First-principles data

compound & symmetry & system & functional & remark & result \\
\hline
rutile-structured TiO2 with 2 lanthanum substituted for titanium and 1 missing oxygen atom per 8 formula units & - & (110) film, -2% biaxial misfit strain, most stable of the configurations tested, P1 phase, ideal rutile frame with a ≤ b & PBEsol & the same calculation in PBEsol on the r2SCAN+rVV10 structure missed its lab check; the rutile cell is probably only metastable; the rutile cell is partly reconstructed; for one orientation of the dopants & high-frequency dielectric constant along a 5.00; high-frequency relative permittivity ε∞ in the b direction 5.04; electronic (ion-clamped) permittivity along c 5.41 \\
an O vacancy holding one H in amorphous In-Ga-Zn oxide (In:Ga:Zn = 2:1:1) & - & charge +1, with H bonded to Zn at 1.70 Å, In at 1.82 Å, and 2.62 Å from the nearest O & r2SCAN & a learned potential made the glass; this method's wavenumbers just missed their lab check & highest harmonic vibrational frequency of H 1742 cm^-1; Bader charge on H -0.43 e \\
gas-phase ion-pair formation e⁻ + SnMe3(OPh) → SnMe3⁺ + OPh⁻ + e⁻ & - & - & PBE0-D3(BJ)//ωB97X-D3(BJ) & not checked against measurements & 0 K thermochemical threshold energy 6.95 eV \\
bare monoclinic HfO2(001) & - & C atom (in CH3O; bonded to 3 H and O) of reacted MeOH (split into CH3O (on Hf) and H (on O)), coverage 0.95 per nm² & r2SCAN on r2SCAN+rVV10 geometries & the surface is metastable, as it has a lower form; other products may be lower & Bader effective charge of carbon in the ground state 0.52 e; final-state partial charge on C from Bader analysis, including the charge of the core hole -0.53 e; Bader electrons gained by the adsorbate upon core-hole creation (overestimates the charge transfer) 0.17 \\
the reaction CH3N(CH)CH3* → CH3N(C)CH3* + H* on Rh(111) & - & - & harmonic transition-state theory on RPBE//rev-vdW-DF2 & - & log10 kf(200 °C) in s⁻¹ 10.8; log10 kf(300 °C) in s⁻¹ 11.3; log10 kf(400 °C) in s⁻¹ 11.7; log10 of the reverse rate constant in s⁻¹ at 300 °C, per site at unit coverages 1.7 \\
isolated system of one neutral sodium atom and one neutral chromium atom & - & lowest-energy state found, zero impact parameter, as a function of c.m. collision energy & scalar-relativistic CCSD(T) & not checked against measurements & minimum approach distance at an energy of 3 eV 1.713 Å; minimum approach distance at an energy of 10 eV 1.412 Å; minimum approach distance at an energy of 30 eV 1.151 Å; minimum approach distance at an energy of 100 eV 0.865 Å; minimum approach distance at an energy of 300 eV 0.608 Å; minimum approach distance at an energy of 1000 eV 0.4122 Å \\
W(110) (clean surface) & - & reaction Hf(NMe2)4 → Hf(NMe2)3* + NMe2* (Hf(NMe2)4 = tetrakis(dimethylamido)hafnium) at a full inhibitor layer of pyrrole (bound by pyrrole → C4H4N* + ½ H2; 4.7 per nm²), less one molecule per cell,, 1.48 nm² surface unit cell, gas-phase pressure of 10 Pa & transition-state theory on optB88-vdW//r2SCAN+rVV10 & not checked against measurements; the product can fall back, so it assumes a further step that takes 1 s; with estimated vibrations & log10 of the site-normalized net reaction rate in s⁻¹ at 150 °C, with competing channels neglected -20.8; log10 of the site-normalized net reaction rate in s⁻¹ at 250 °C, with competing channels neglected -20.5; log10 of the site-normalized net reaction rate in s⁻¹ at 350 °C, with competing channels neglected -20.3 \\
splitting of chemisorbed CH2CH into adsorbed CH2C and a hydrogen adatom on Si-terminated NiSi2(111) & - & - & rev-vdW-DF2 & this method missed its lab check & barrier height from the adsorbed reactant to the transition state 1.48 eV \\
bond scission of adsorbed CHCO that gives CHC* and O* on ruthenium (10-11) & - & - & harmonic transition-state theory on optB88-vdW//rev-vdW-DF2 & the same calculation in rev-vdW-DF2 missed its lab check on barriers & log10 kf(200 °C) in s⁻¹ 5.4; log10 kf(300 °C) in s⁻¹ 6.7; log10 kf(400 °C) in s⁻¹ 7.7; log10 of the reverse rate constant in s⁻¹ at 300 °C, per site at unit coverages -1.6 \\
copper & #225 & brittle cleavage along a (111) sheet of Re solutes occupying Cu lattice sites, 4.52 Re atoms/nm² (1 per 4 primitive surface cells), charge-neutral supercell, cleaved between atomic layers 2.06 Å apart & PBEsol on rescaled r2SCAN geometries & the same calculation in r2SCAN missed its lab check; may be of another magnetic state & change in relaxed work of separation per Re atom (bulk-to-surface segregation energy, negative if embrittling) 0.53 eV; relaxed (W_sep − W_sep,pure)/W_sep,pure 11.7 % \\
InGaZnO4 in the R3m structure with 11.1% Sb occupancy of the In positions (dopant density 1.4×10²¹ cm⁻³) & - & crystal with separate Ga and Zn layers, neutral dopants in a periodic supercell, undoped r2SCAN lattice parameters, without SOC & LAK on r2SCAN geometries & not checked against measurements & VBM energy of the doped crystal relative to the pristine VBM, after alignment at the host cores -0.003 eV; valence-band-edge spectral weight after doping 99 %; Sb character at the top of the valence band 0.0 % \\
densified amorphous SiO2 & - & one HF molecule & transition-state theory on PBE0-D3(BJ) on r2SCAN+rVV10 geometries & not checked against measurements; the glass is a bond-switching model; may hold only below about 10^4 Pa; uncertain by an order of magnitude or more; a real film may be far more permeable; in some cells a lower path may be missing & median log10 gas permeability over 5 cells (mol·m⁻¹·s⁻¹·Pa⁻¹, dilute limit, 25 °C) -28.0 \\
otherwise Cl-covered Si(001)-2×1 & - & reaction GeH3C4H9(g) → GeH2C4H9* + H* (dissociative adsorption) at the two atoms of one dimer (bare Si and bare Si), 2.36 nm² cell & transition-state theory on r2SCAN+rVV10 & this method missed its lab check on barriers & log k (base 10, s⁻¹) referenced to the adsorbed state, T = 400 °C 10.8; log k (base 10, s⁻¹) referenced to the adsorbed state, T = 600 °C 11.3; log k (base 10, s⁻¹) referenced to the adsorbed state, T = 800 °C 11.6; log k (base 10, s⁻¹) referenced to the adsorbed state, T = 1000 °C 11.8 \\
low-density amorphous InGaZnO4 (5.53 g/cm³) & - & In atom (bonded to 5 O; 3.61 Å from the defect) at interstitial H (charge -1; as H on metal; nearest metals In at 1.9 Å, In at 2.0 Å, In at 3.6 Å, In at 3.7 Å and In at 3.7 Å) & r2SCAN & not checked against measurements; a learned potential made the glass; usually not the lowest form at this charge; without the cell's charged background, about 0.2 eV higher per unit of positive charge; with the core hole its sign may differ & In 1s XPS binding energy shift (initial-state approximation) referenced to the mean of all In sites in the defect-free film 0.00 eV; initial-state In 1s core-level shift (CLS) from the same atom's binding energy in the pristine structure 0.04 eV \\
amorphous indium gallium zinc oxide with an atomic ratio of In:Ga:Zn = 1:3:2 & - & O atom (of a hydroxyl; neighbours Zn at 1.98 Å (which has 4 O), Ga at 2.08 Å (5 O), In at 2.21 Å (5 O); H at 1.016 Å; 1.02 Å from the defect) at interstitial H (charge -1; as a hydroxyl; nearest metals Zn at 2.2 Å, Ga at 2.5 Å, Ga at 2.7 Å, In at 2.8 Å and Ga at 3.0 Å) & r2SCAN & such values missed their lab check; a learned potential made the glass; it may ionize in a larger cell; metals trap two of the electrons, and in HSE06 such forms are almost never as stable as charge +1; includes a lasting rearrangement of the glass & ¹⁷O quadrupolar coupling constant C_Q -2.14 MHz; quadrupolar asymmetry 0.82 \\
1,2,4-triazole adsorbed on amorphous Al2O3 with 7.2 OH per nm² & - & molecular adsorption, coverage 0.90 nm⁻² & HSE06-D3//r2SCAN+rVV10 & not checked against measurements; one small patch, and a learned potential made the glass; the surface is metastable, as it has a lower form & E_ads (negative for stable adsorption) -1.52 eV \\
amorphous In-Zn-O with In:Zn = 1:3 & - & Zn atom (bonded to 4 O at 1.96 to 2.17 Å), undefected host, quenched structure no. 4 & r2SCAN & such values missed their lab check; a learned potential made the glass & ⁶⁷Zn quadrupole coupling C_Q (eQV_zz/h) 24.0 MHz; quadrupolar asymmetry 0.37 \\
the reaction SiH3F* → SiH3* + F* on Si-terminated C54-TiSi2(111) & - & - & harmonic transition-state theory on rev-vdW-DF2 & this method missed its lab check on barriers; the saddle has no imaginary mode on a rigid slab & log10 kf(200 °C) in s⁻¹ 6.4; log10 kf(300 °C) in s⁻¹ 7.4; log10 kf(400 °C) in s⁻¹ 8.1; log10 of the reverse rate constant in s⁻¹ at 300 °C, per site at unit coverages 7.8; log10 of the fraction of gas-phase collisions with the surface that lead to reaction at 300 °C -4.6 \\
single Ag atom on free-standing monolayer 1H-WS2 with a V_WS6 vacancy complex (one W and its six S neighbours missing) & - & - & rev-vdW-DF2 on r2SCAN+rVV10 geometries & the same calculation in r2SCAN+rVV10 missed its lab check; the empty opening is metastable & Eb at the lowest-energy site, relative to the free atom (positive = bound) 4.57 eV; ΔE_min (ref. adatom on pristine sheet) -3.99 eV \\
ZnCl2 adsorbed at a hydroxylated wurtzite ZnO(0001) surface bearing 5.6 OH in bridging sites per nm² & - & molecular adsorption, coverage 0.92 nm⁻² & r2SCAN+rVV10 & the slab has an unscreened polarization field; a bond of the surface opens & surface deformation energy 1.68 eV; adsorbate deformation energy 1.58 eV; interaction energy (E_int) of the distorted fragments, adsorbate and surface -6.08 eV; nonlocal dispersion component of E_ads -0.23 eV; ΔE_ZPE on adsorption 0.02 eV; highest harmonic wavenumber of the adsorbate 375 cm^-1 \\
4H-SiC & P63mc & Co on Si's site, 4H polytype, hexagonal (h) Si site, charge -2, 3 unpaired electrons, no free-carrier scattering, 1e20 defects/cm³, averaged over directions & PBEsol (partly with r2SCAN force constants) + T-matrix and Boltzmann transport & the same calculation in r2SCAN missed its lab check on dopants that give free carriers; the defect's scattering is probably a little low; leaves out scattering by the defect's spin or reorientation; from a small supercell, whose images affect the defect strongly & lattice thermal conductivity reduction at 300 K 53 %; 300 K thermal resistivity rise due to defects 2.7 m K/kW \\
Se-site Br in free-standing 2H-WSe2 single layer & - & - & HSE06 & such sites, shapes and spins missed their lab check & spin magnetic moment per supercell, charge state -1 0.0 μ_B; nearest-neighbor distance of the Br atom (to W) in the -1 charge state 2.72 Å; net Bader charge of Br in the -1 charge state -0.49 e \\
the gas-phase dissociative ionization e⁻ + Ni(CO)2(CNMe) → Ni(CO)2 + CNMe⁺ + 2 e⁻ & - & CNMe: methyl isocyanide & PBE0-D3(BJ)//ωB97X-D3(BJ) & not checked against measurements & 0 K thermochemical threshold energy 12.79 eV \\
barium interstitial in hydrogenated SiCN glass, 39 at.% hydrogen & - & charge +1, Fermi level at the gap centre, ⟨lowest-energy site⟩ averaged over the simulation cells & PBEsol on r2SCAN geometries & not checked against measurements; the glass is a bond-switching model; charge or spin leaves the guest in some cells; the glass settled further in some cells; this method may prefer other sites & dissolution energy relative to bulk Ba 0.05 eV; incorporation energy relative to an isolated Ba atom -2.06 eV \\
Rh_2 on clean TiC(100) & - & unreacted on the surface & r2SCAN+rVV10 & this method missed its lab check & energy of the heaped or upright form less the flat-lying form 3.16 eV \\
wurtzite Al0.75Sc0.25N doped with Ti (12.5% of cation sites), charge-compensated by cation vacancies (4.17% of cation sites) & - & zero stress, single Al28Sc12Ti6N48 SQS, monodomain state & r2SCAN+rVV10 & this method missed its lab check; uncertain, as one strain is very soft; functionals disagree widely & piezoelectric charge coefficient (d33) 48.8 pm/V \\
ScNiB4 & Pbam & r2SCAN structure, axes c < a < b & r2SCAN & - & resistivity–mean free path product for transport along a, constant-λ approximation 18.3 ×10⁻¹⁶ Ω m²; product of bulk resistivity and electron mean free path for current along b, with constant mean free path 30.3 ×10⁻¹⁶ Ω m²; ρ₀λ product along c (constant mean free path approximation) 10.9 ×10⁻¹⁶ Ω m²; constant-mean-free-path ρλ (harmonic mean over the three principal axes) 16.7 ×10⁻¹⁶ Ω m² \\
gas-phase reaction NH3 + cyclo[OSiH2OSiH2] → NH2SiH2OSiH2OH & - & second reactant: a molecular model of a siloxane ring of two Si; surface modeled: silica & PBE0-D3(BJ)//ωB97X-D3(BJ) & not checked against measurements & H(products) − H(reactants) at 298 K -85.7 kJ mol⁻¹ \\
zincblende indium(III) phosphide & - & missing indium atom, charge -1, spin 1, about C2v symmetry, nucleus: In with 4 P at 2.51 to 2.59 Å, 4.91 Å from the atom with the most spin, mean of 2 alike & HSE06 & a lower, rearranged state exists; the ground state is unsure; the isotropic part lacks core polarization & isotropic part of the ¹¹⁵In hyperfine interaction -11.6 MHz; axial component of the ¹¹⁵In hyperfine tensor, (A∥ − a_iso)/2 -0.23 MHz \\
gas-phase ion-pair formation e⁻ + GaCl(OMe) → GaCl⁻ + OCH3⁺ (rearranged) + e⁻ & - & - & r2SCAN-D4//ωB97X-D3(BJ) & not checked against measurements & 0 K thermochemical threshold energy 8.62 eV \\
GaAl7N8 & #8 & substitutional iron impurity at the gallium site, ordered compound, μi set to the pure elements & HSE06 & a hybrid suits this metal reservoir poorly; not checked against measurements & formation energy with the Fermi level at midgap 1.11 eV; defect charge state q (EF at midgap) 0.00 e; E_form at the VBM (q = +1) 0.76 eV; E_form at the VBM (q = 0) 1.11 eV; E_form at the VBM (q = -1) 4.40 eV \\
InP (F-43m) with C on 3.12% of the P sites (6.1×10²⁰ cm⁻³) & - & periodic array of neutral dopants, at the undoped r2SCAN+rVV10 lattice, no spin-orbit coupling & r2SCAN & not checked against measurements & distance of EF below the VB edge 0.169 eV; conduction band minimum relative to the Fermi level 1.141 eV \\